DFT results

| crystal | symmetry | system | theory | remark | defect formation energy [eV] |
|---|---|---|---|---|---|
| Ti5Ni4P4 | P-1, #2 | V_Ti^{0} center (11-fold site), 26-atom cell, from the pure elements | DFT-LDA | doubtful: it includes the strain energy of another functional's geometry | 3.78 |